formula & symmetry & method & result \\
\hline
C$_{17}$H$_{20}$O$_2$ & P-1 & r2SCAN + SOC & valence spin splitting 0.00 meV; valence spin splitting coefficient α 0.00 eV Å; conduction spin splitting 0.00 meV; conduction spin splitting coefficient α 0.00 eV Å \\
Sr$_2$PtHfO$_6$ & Fm-3m & r2SCAN + SOC & valence spin splitting 0.00 meV; valence spin splitting coefficient α 0.00 eV Å; conduction spin splitting 0.00 meV; conduction spin splitting coefficient α 0.00 eV Å \\
KSnCl2F & P21/m & r2SCAN + SOC & valence spin splitting 0.00 meV; valence spin splitting coefficient α 0.00 eV Å; conduction spin splitting 0.00 meV; conduction spin splitting coefficient α 0.00 eV Å \\
RaSr$_2$F$_6$ & I4/mmm & r2SCAN + SOC & valence spin splitting 0.00 meV; valence spin splitting coefficient α 0.00 eV Å; conduction spin splitting 0.00 meV; conduction spin splitting coefficient α 0.00 eV Å \\
RbPbScCl$_6$ & P-31c & r2SCAN + SOC & valence spin splitting 0.00 meV; valence spin splitting coefficient α 0.00 eV Å; conduction spin splitting 0.00 meV; conduction spin splitting coefficient α 0.00 eV Å \\
Cu$_3$VO$_4$ (copper(I) vanadate) & I-42m & r2SCAN + SOC & valence spin splitting 12 meV; conduction spin splitting 0.00 meV \\
BaCuAsSe3 & P2_1/m & r2SCAN + SOC & valence spin splitting 0.00 meV; valence spin splitting coefficient α 0.00 eV Å; conduction spin splitting 0.00 meV; conduction spin splitting coefficient α 0.00 eV Å \\
Sr$_2$CdCl$_6$ & P2$_1$/c & r2SCAN + SOC & valence spin splitting 0.00 meV; valence spin splitting coefficient α 0.00 eV Å; conduction spin splitting 0.00 meV; conduction spin splitting coefficient α 0.00 eV Å \\
KBC9N3F5 & P21/c & r2SCAN + SOC & valence spin splitting 0.00 meV; valence spin splitting coefficient α 0.00 eV Å; conduction spin splitting 0.00 meV; conduction spin splitting coefficient α 0.00 eV Å \\
AcTc2O8I & P-3m1 & r2SCAN + SOC & valence spin splitting 0.00 meV; valence spin splitting coefficient α 0.00 eV Å; conduction spin splitting 0.00 meV; conduction spin splitting coefficient α 0.00 eV Å \\
Cs2AgF3 & C2/c & r2SCAN + SOC & valence spin splitting 0.00 meV; valence spin splitting coefficient α 0.00 eV Å; conduction spin splitting 0.00 meV; conduction spin splitting coefficient α 0.00 eV Å \\
Rb2BeTe2 & Ibam & r2SCAN + SOC & valence spin splitting 0.00 meV; valence spin splitting coefficient α 0.00 eV Å; conduction spin splitting 0.00 meV; conduction spin splitting coefficient α 0.00 eV Å \\